| crystal | space group | method | result |
|---|---|---|---|
| BaPdAuGaSn | P4/nmm | r2SCAN | Pd-site V_zz 3.44 ×10²¹ V/m²; EFG asymmetry parameter η at the Pd site 0.00; magnitude of the Pd quadrupole coupling constant 55.0 MHz; position of the highest-frequency peak in the palladium NQR spectrum 16.5 MHz; Ga-site V_zz -2.75 ×10²¹ V/m²; EFG asymmetry parameter η at the Ga site 0.00 |
| CsPbPO4 | Pnma | r2SCAN | bandgap pressure coefficient α_P -19.7 meV/GPa; calculated band gap volume deformation potential 0.47 eV; calculated direct band gap deformation potential ∂E_g,dir/∂ln V -0.34 eV; hydrostatic bulk modulus 24.0 GPa |
| Ca2Ir4CuGe3 | P-4m2 | r2SCAN | Ca 3d partial density of states at the Fermi level per eV per Ca atom 0.20; Ir 5d partial density of states at the Fermi level per eV per Ir atom 0.37; Cu 3d partial density of states at the Fermi level per eV per Cu atom 0.21; Ge 4s partial density of states at the Fermi level per eV per Ge atom 0.050; Ge 4p partial density of states at the Fermi level per eV per Ge atom 0.25 |
| Sr2Ir2Ga2B | C2/m | r2SCAN | elastic constant C44 31.3 GPa; elastic constant C55 38.1 GPa; elastic constant C66 43.8 GPa; elastic constant C15 -18.5 GPa; elastic constant C25 -1.8 GPa; elastic constant C35 -0.1 GPa |